Calculated properties

Crystal & Method & Remark & log10 kf(200 °C) in s⁻¹ & log10 kf(300 °C) in s⁻¹ & log10 kf(400 °C) in s⁻¹ & log₁₀(k_−1/s⁻¹), reverse step, per site with θ = 1 for each reacting adsorbate, T = 300 °C \\
\hline
the reaction SiIN(CH3)2* → SiN(CH3)2* + I* on Si-terminated tetragonal MoSi2(112) & harmonic transition-state theory on rev-vdW-DF2 & this method missed its lab check on barriers & 11.0 & 11.2 & 11.4 & 9.8 \\